trigonal TaSi3C3Sn [P3m1, No. 156] by PBE (remark: doubtful: it includes the strain energy of another functional's geometry) -> enthalpy of formation 0.41 eV atom⁻¹
hexagonal MgInNH2 [P-6m2, No. 187] by rev-vdW-DF2 -> enthalpy of formation 0.47 eV atom⁻¹
Hf3N2S3 [P-62m] by PBEsol -> enthalpy of formation -0.80 eV atom⁻¹
trigonal Ga2TeSe [P-3m1, No. 164] by PBE+D3(BJ) -> enthalpy of formation -0.41 eV atom⁻¹
tetragonal PbNaO2 [P4/mmm, No. 123] by PBE -> enthalpy of formation -1.14 eV atom⁻¹
cubic NaSrNbBiO6 [F-43m, No. 216] by MACE-MPA-0 (machine-learned potential) -> enthalpy of formation -2.19 eV atom⁻¹
cubic GeSiO4 [F-43m, No. 216] by AM05 -> enthalpy of formation -1.99 eV atom⁻¹
tetragonal Ba2InVO6 [P4/mmm, No. 123] by PBE (remark: doubtful: it includes the strain energy of another functional's geometry) -> enthalpy of formation -2.31 eV atom⁻¹